{"formula": "monoclinic La4SbP2Se", "sg": "P2/m, monoclinic", "xc": "HSE06 hybrid DFT", "theoretical E_g [eV]": 0.00}
{"formula": "Fe3GeO4", "sg": "I-42m", "case": "at 1.5 GPa", "xc": "r2SCAN meta-GGA", "remark": "not the ground state", "magnetic moment per atom [Bohr magnetons per atom]": 1.50}